Computed values

1. Cs2Lu6In9(0 0 1) slab (Cmmm, #65), another termination: PBE surface energy γ 0.28 J/m²
2. NbAu2(11-21) slab (P6/mmm, #191): r²SCAN surface energy γ 1.86 J/m²
3. LaBSe3(0 1 1) slab (P2_1/c, #14): r²SCAN+rVV10 surface energy γ 0.49 J/m²
4. ZnAl2Rh2O7 (P63mc), (10-11) surface: r²SCAN (remark: may be polar) surface energy γ 2.17 J/m²
5. CsThAu4(0001) slab (P6/mmm, #191): r²SCAN+rVV10 surface energy γ 0.45 J/m²
6. CaNiSiH(1 0 2) slab (Pnma, #62), non-spin-polarized: r²SCAN+rVV10 surface energy γ 1.20 J/m²
7. CsRh2Se2(1 0 1) slab (I4/mmm, #139): PBE surface energy γ 0.19 J/m²
8. YRu2Si2(0 0 1) slab (I4/mmm, #139), another termination: r²SCAN surface energy γ 1.69 J/m²